Computed values

According to r2SCAN meta-GGA, laitakarite (Bi4Se3) in R-3m has a calculated band gap Eg of 0.00 eV.
At the r²SCAN+rVV10 level, V10Ge3Si3 in Fmm2 shows a formation energy from the elements of -0.52 eV atom⁻¹.